* Nb5CN4 (space group P-6m2): DFT-PBEsol E_f -1.1 eV/atom
* RhAl3 (space group C2/c): PET-OMAD-S (machine-learned potential) E_f -0.6 eV/atom